[DD-PBE0 on HSE06 geometries] 4H-SiC [P63mc], As on Si's site next to vanadium (V, which isn't a vacancy) on Si's site, 4H polytype, charge +1, spin 1/2, on the hexagonal site of Si and the quasi-cubic site of Si, about Cs symmetry, nucleus: V with 4 C at 1.94 to 2.02 Å, part of the defect and with the most spin (remark: transition-metal guests' couplings missed their lab check; the orbital term is left out, and may be large): isotropic hyperfine constant a_iso of vanadium-51 = -63.2 MHz, dipolar ⁵¹V hyperfine coupling T (A∥ = a_iso + 2T) = 83.3 MHz
[DD-PBE0 on HSE06 geometries] zinc-blende SiGe, vanadium interstitial, an ordered alloy, charge +1, spin 2, about Td symmetry, nucleus: V with 4 Si at 2.51 Å and 6 Ge at 2.80 to 2.82 Å, part of the defect and with the most spin (remark: transition-metal guests' couplings missed their lab check; the ground state is unsure; a mean over unlike nuclei or directions; the orbital term is left out, and may be large): isotropic hyperfine constant a_iso of vanadium-51 = -50.5 MHz, dipolar ⁵¹V hyperfine coupling T (A∥ = a_iso + 2T) = 0.00 MHz